DFT results

P-3m1 HfS2(0001) on Pnnm RuSb2(110) / r²SCAN+rVV10 / work of separation: 0.341 J/m² / shortest distance across: 3.01 Å / interface dipole: 0.951 eV